First-principles data

When Sc10InGaN12 (C2/m) is calculated with LDA (remark: doubtful: it includes the strain energy of another functional's geometry), the enthalpy of mixing ΔH_mix from the P2/m end members Sc5InN6 and Sc5GaN6 is 3.010 meV atom⁻¹.